| formula | space group | system | functional | remark | highest Γ-point phonon frequency [1/cm] |
|---|---|---|---|---|---|
| Cu1 Ga1 Hg2 S1 Te3 | Cm | (001) plane strained biaxially by +2.4% | PET-OMAD-S+D3(BJ) (machine-learned potential) | without LO-TO splitting | 299 |
| Ge1 Te2 | P-3m1 | keeping the PtTe2 lattice | DFT-r2SCAN | without LO-TO splitting | 180 |
| Cd3 Mg2 Se1 Te4 | I-4m2 | - | DFT-PBEsol | without LO-TO splitting | 268 |
| Ge1 In1 Te2 | R-3m | uniaxial strain ∥ [1-100]: -0.5% | DFT (LDA) | without LO-TO splitting | 150 |
| S1 Se2 Te1 Zn4 | Pmm2 | [100], [010] shear strain component = +3.6% | DFT-PBEsol | without LO-TO splitting | 286 |
| C1 Cr2 P2 | C2/m | keeping the V2CP2 lattice | r2SCAN+D3(BJ) | without LO-TO splitting | 644 |
| Cs1 In1 O2 | R-3m | - | DFT-r2SCAN | without LO-TO splitting | 461 |
| SrCuAsF | P4/nmm | - | DFT-PBEsol | without LO-TO splitting | 289 |
| ordered LaTe0.5S0.5 | R-3m | - | SevenNet-l3i5 (machine-learned potential) | without LO-TO splitting | 234 |
| K3 Na1 Se4 Zn2 | Cm | - | DFT-r2SCAN | without LO-TO splitting | 227 |
| As1 Cd2 Ge2 P3 | C2 | uniaxial strain ∥ [100]: +1% | DFT-PBEsol | without LO-TO splitting | 366 |
| hcp Ar | P6_3/mmc | at 8 gigapascals | HSE06+D3 | without LO-TO splitting | 196 |